When InGaO₃ (R3m) is calculated with SevenNet-0+D3(BJ) (machine-learned potential), the ΔHf is -1.83 eV per atom.
When ordered PbHf₀.₅Ti₀.₅O₃ (P4/mmm) is calculated with PBE, the ΔHf is -2.35 eV per atom.